First-principles data

Q: What does r2SCAN meta-GGA give for Pb2STe3Zn2 (Pm, No. 6)?
A: The lowest optical phonon frequency at Γ (imaginary shown as negative) is 32.28 cm^-1.

Task: estimate the LC-ωPBE+SOC result for GeO3Si (R-3, No. 148).
Answer: calculated lowest direct bandgap 10.30 eV

Task: estimate the r2SCAN meta-GGA result for Mg2O3Zn (P4/nmm, No. 129) (-1.5% uniaxial deformation along [100]).
Answer: strain energy 2.043 meV/atom and uniaxial stress (+ tensile, − compressive) -4.535 GPa

Q: What does HISS give for BiI6In2Li (R3, No. 146)?
A: The compression modulus is 9 GPa.

Task: estimate the RPA@r2SCAN result for AlGa4N6Y (P3m1, No. 156).
Answer: ΔHf -0.8 eV per atom

Task: estimate the DFT (PBEsol) result for CdK2O4Pb (P2/m, No. 10).
Answer: mean atomic volume 15 Å³ per atom

Task: estimate the DSH+SOC result for CdPb2S2Se (P-3m1, No. 164).
Answer: calculated lowest direct bandgap 0.888 eV

Task: estimate the MACE-MPA-0 (machine-learned potential) result for PtZnZr6 (Pm-3, No. 200).
Answer: mean atomic volume 20 Å³ per atom

Q: What does HSE06 hybrid DFT give for BeSeTe4Zn4 (Imm2, No. 44) (-0.75% (001) biaxial strain)?
A: The calculated lowest direct bandgap is 2.347 eV.

Q: What does HSE06 hybrid DFT give for CaGeIn4O8 (R3m, No. 160)?
A: The calculated energy band gap is 1.9 eV.

Q: What does vdW-DF2 give for BaBr6CdSr (Imm2, No. 44)?
A: The mean atomic volume is 36 Å³ per atom.

Task: estimate the DFT (PBEsol) result for Mg3O5Sr2 (Immm, No. 71) (+0.8% uniaxial deformation along [001]).
Answer: lowest optical phonon frequency at Γ (imaginary shown as negative) -100.5 cm^-1, ⟨ε∞⟩ 3.815 and isotropically averaged refractive index n(λ → ∞) 1.953